Simulation summary

formula  space group  system  theory  remark  mean outward relaxation of the nearest neighbours around the defect [Å]  greatest distance moved by any host atom [Å]
cubic Li4HF3  Pm-3m, no. 221  neutral F vacancy defect (Vac_F), 32 atoms/cell  HSE  -  0.041  0.047
rhombohedral GaAl3As4  R3m, no. 160  neutral As vacancy defect (Vac_As) (site 8 of 8), 48 atoms/cell  r²SCAN  -  -0.260  0.498
rhombohedral Cd4HgZnTe6  R3, no. 146  neutral Te on the Cd site (Te_Cd) (site 1 of 2), 24 atoms/cell  HSE  -  0.141  0.360
tetragonal TiCo2Cu  P4/mmm, no. 123  neutral Co on the Ti site (Co_Ti), 32 atoms/cell  r²SCAN  doubtful  -0.037  0.059